Computed values

DFT (r2SCAN) predicts that RhCu2Al4 in R-3m has an E_form of -0.5 eV atom⁻¹. PET-MAD-S 1.6 (machine-learned potential) gives TaW2MoAs4 in Amm2 an E_form of -0.1 eV atom⁻¹. TPSS predicts that Ag3AsSe4 in P-43m has an E_form of 0.0 eV atom⁻¹. SevenNet-l3i5 (machine-learned potential) gives BaCdF4 in Cmc21 an E_form of -3.1 eV atom⁻¹. rev-vdW-DF2 predicts that Y2CuAl3 in P3m1 has an E_form of -0.5 eV atom⁻¹. vdW-DF3-opt2 gives Zr3Ti6CN2 in C2/m (remark: doubtful: it includes the strain energy of another functional's geometry) an E_form of -0.9 eV atom⁻¹. DFT (PBEsol) gives W2VSi2C5 in P3m1 an E_form of 0.3 eV atom⁻¹. DFT (r2SCAN) gives Au2ZnSiS4 in I-42m an E_form of -0.4 eV atom⁻¹. r2SCAN+SOC gives CaLaSi2 in Pmc21 an E_form of -0.7 eV atom⁻¹. DFT (PBEsol) predicts that Cu3ScAl2O6 in C2/m has an E_form of -2.2 eV atom⁻¹. MS1 gives ScRuCoP2 in I-4m2 an E_form of -0.9 eV atom⁻¹. r2SCAN+D3(BJ)-ATM+SOC gives InSb3STe5 in Pm (remark: doubtful: it includes the strain energy of another functional's geometry) an E_form of -0.2 eV atom⁻¹. PET-MAD-S 1.6 (machine-learned potential) predicts that Ga3AsSb2 in Imm2 has an E_form of -0.3 eV atom⁻¹. MS-B86bl predicts that CaMg3 in Fm-3m has an E_form of 0.0 eV atom⁻¹. vdW-DF2 predicts that YAuSi in P63mc (remark: doubtful: it includes the strain energy of another functional's geometry) has an E_form of -0.6 eV atom⁻¹. DFT (LDA) gives BaSr3Pd in I4mm (remark: doubtful: it includes the strain energy of another functional's geometry) an E_form of -0.2 eV atom⁻¹.